monoclinic Tl2AgPaS4 in P2/m by r2SCAN+rVV10 => density of states effective mass for electrons 2.6 m_e, 300 K effective density of conduction-band states NC 1.1e+20 cm⁻³, energy of the next conduction band above the lowest one 0.09 eV, effective mass of holes 0.53 m_e, mh* (DOS) 0.86 m_e, Nv at 300 K 2e+19 cm⁻³
orthorhombic La2HfO5 in Cmcm by r2SCAN => density of states effective mass for electrons 0.62 m_e, 300 K effective density of conduction-band states NC 1.2e+19 cm⁻³, energy of the next conduction band above the lowest one 0.87 eV, effective mass of holes 2.7 m_e, mh* (DOS) 6.1 m_e, Nv at 300 K 3.8e+20 cm⁻³
triclinic C15H13FO2 in P-1 by r2SCAN+rVV10 => density of states effective mass for electrons 10 m_e, 300 K effective density of conduction-band states NC 8.3e+20 cm⁻³, energy of the next conduction band above the lowest one 0.10 eV, effective mass of holes 5.4 m_e, mh* (DOS) 7.4 m_e, Nv at 300 K 5.1e+20 cm⁻³
monoclinic Tl6Br3ClF2 in C2/m by r2SCAN+rVV10 => density of states effective mass for electrons 0.58 m_e, 300 K effective density of conduction-band states NC 1.1e+19 cm⁻³, energy of the next conduction band above the lowest one 1.07 eV, effective mass of holes 0.40 m_e, mh* (DOS) 0.41 m_e, Nv at 300 K 6.6e+18 cm⁻³
monoclinic Ra2BiTaO6 in C2/m by r2SCAN => density of states effective mass for electrons 1.5 m_e, 300 K effective density of conduction-band states NC 4.8e+19 cm⁻³, energy of the next conduction band above the lowest one 0.12 eV, effective mass of holes 0.40 m_e, mh* (DOS) 0.95 m_e, Nv at 300 K 2.3e+19 cm⁻³
trigonal ErLu2N3 in P-3m1 by r2SCAN => density of states effective mass for electrons 0.54 m_e, 300 K effective density of conduction-band states NC 1e+19 cm⁻³, energy of the next conduction band above the lowest one 3.69 eV, effective mass of holes 0.47 m_e, mh* (DOS) 1.1 m_e, Nv at 300 K 2.8e+19 cm⁻³
rhombohedral Y2GeCl2 in R-3m by r2SCAN+rVV10 => density of states effective mass for electrons 1.7 m_e, 300 K effective density of conduction-band states NC 5.5e+19 cm⁻³, energy of the next conduction band above the lowest one 2.05 eV, effective mass of holes 1.0 m_e, mh* (DOS) 2.5 m_e, Nv at 300 K 9.7e+19 cm⁻³
triclinic C6H6N4O8 in P-1 by r2SCAN+rVV10 => density of states effective mass for electrons 8.6 m_e, 300 K effective density of conduction-band states NC 6.4e+20 cm⁻³, energy of the next conduction band above the lowest one 0.03 eV, effective mass of holes 5.8 m_e, mh* (DOS) 7.9 m_e, Nv at 300 K 5.6e+20 cm⁻³